formula, case, method, remark, in-plane IR intensity per cell (x + y) [km/mol]
α-cristobalite SiO2(101) with 4.9 single silanols per nm², "band of the antisymmetric C-H stretch of CH3 bonded to O (4 modes per cell) at the reacting site after the step O-Hf(OMe)3* + H2O → O-Hf(OH)(OMe)2* + MeOH (earlier: Hf(OMe)4 monomer binds at O-H and loses OMe as MeOH), 1.6 nm² cell", PBEsol, "not checked against measurements; the product may have lower forms; rough, from few k-points", 62